Simulation summary

[DFT-HSE06] Rb₂CoO₃ (Cmcm, No. 63): net magnetization = 0.00 μB/atom
[HSEsol] NaAgC2 (P4/mmm): net magnetization = 0.00 μB/atom
[DFT-PBE] InF3 (R-3c): net magnetization = 0.00 μB/atom
[r2SCAN+U] La₂CuTiO₆ (P2/m, No. 10): net magnetization = 0.00 μB/atom
[DFT-r2SCAN] NaTa(BO₃)₂ (R3̄, No. 148): net magnetization = 0.00 μB/atom
[DFT-r2SCAN] RhIrAl₂ (P4/mmm, No. 123): net magnetization = 0.00 μB/atom
[DFT-r2SCAN] Li₇Rh₅Ir₂B₄ (Cmmm, No. 65): net magnetization = 0.00 μB/atom
[DFT-r2SCAN] YRhAl (Pnma): net magnetization = 0.00 μB/atom
[DFT-r2SCAN] Sr₂ZnF₆ (I4/mmm, No. 139): net magnetization = 0.00 μB/atom
[DFT-r2SCAN] TlPdF₃ (P6₃/mmc, No. 194): net magnetization = 0.00 μB/atom
[r2SCAN+U] Li₂AlCrO₄ (P2/c, No. 13): net magnetization = 0.00 μB/atom
[r2SCAN+U] NaTlFe₂O₆ (P2₁, No. 4): net magnetization = 0.00 μB/atom
[DFT-r2SCAN] Y₃IrPd₂Tl₃ (P6̄2m, No. 189): net magnetization = 0.00 μB/atom
[DFT-PBE] 211 MAX phase Cr₂AlC: net magnetization = 0.00 μB/atom
[DFT-PBE] Ni2ZrSn (Fm-3m): net magnetization = 0.00 μB/atom
[DFT-r2SCAN] Y₂Co₃P₄ (P4̄m2, No. 115) (remark: the magnetic order is undecided): net magnetization = 0.08 μB/atom
[r2SCAN+rVV10] Cs₆BrCl (Fm3̄m, No. 225): net magnetization = 0.00 μB/atom
[DFT-PBE] Ta₂MoN (P6₃/mmc, No. 194): net magnetization = 0.00 μB/atom
[DFT-r2SCAN] PdBi₂ (Pa3̄, No. 205): net magnetization = 0.00 μB/atom
[DFT-r2SCAN] Li₂MnO₂ (Immm, No. 71): net magnetization = 0.00 μB/atom
[DFT-r2SCAN] SrAcCo₂O₆ (I4̄m2, No. 119): net magnetization = 0.50 μB/atom
[DFT-PBE] ScAsO₄ (P2/c, No. 13): net magnetization = 0.00 μB/atom
[r2SCAN+rVV10] Ir₃TeBr₇ (R3m, No. 160): net magnetization = 0.00 μB/atom
[DFT-PBE] SrMn₂P₂ (P3̄m1, No. 164): net magnetization = 0.00 μB/atom
[DFT-r2SCAN] La2Ir7 (R-3m): net magnetization = 0.00 μB/atom
[r2SCAN+rVV10] NaAlS2 (I4/mcm): net magnetization = 0.00 μB/atom
[r2SCANh] antifluorite Rb₂Se (Fm3̄m, No. 225): net magnetization = 0.00 μB/atom
[DFT-r2SCAN] HfNiP (I4₁md, No. 109): net magnetization = 0.00 μB/atom
[r2SCAN+rVV10] Ti₂N₂BrF (P1̄, No. 2): net magnetization = 0.00 μB/atom
[r2SCAN+U] Ba₂MnScO₅ (Pmc2₁, No. 26): net magnetization = 0.00 μB/atom
[r2SCAN+U+rVV10] orthorhombic GdMnO₃: net magnetization = 0.60 μB/atom
[r2SCAN+U] MnCrO4 (I41md): net magnetization = 0.83 μB/atom; vs observed: Mn0.5Cr0.5O2 (alloy, orthorhombically distorted rutile, CaCl2 type, Pnnm): saturation moment per atom = 0.107 μB